With hybrid DFT (HSE06), we obtain for an N vacancy near the interface of SiO$_2$ on polar GaN surfaces (1.3 Å into the GaN from interface 1, the Ga face, (0001), of GaN against SiO2) (remark: one site in one model; a metastable level; the defect moves or rebonds away from this site; includes a wider rearrangement of the stack; its rebonding leaves an atom further out short of a bond; this method missed its lab check) a transition level above valence band of GaN (+3/+2) of 2.05 eV and a transition level above valence band of GaN (+2/+1) of 1.54 eV.
Calculations on a Ga vacancy near the interface of Al2O3 on GaN(0001) (6.1 Å into the GaN from interface 1, the Ga face, (0001), of GaN against Al2O3, at a site bonded to 4 N) with hybrid DFT (HSE06) (remark: one site in one model; the defect moves or rebonds away from this site; this method missed its lab check) yield a transition level above valence band of GaN (+4/+3) of 0.09 eV, a transition level below conduction band of GaN (+4/+3) of 3.12 eV, a transition level above valence band of amorphous Al2O3 (+4/+3) of 0.46 eV, a transition level below conduction band of amorphous Al2O3 (+4/+3) of 4.98 eV, a transition level above valence band of GaN (+3/0) of 0.87 eV and a transition level below conduction band of GaN (+3/0) of 2.34 eV.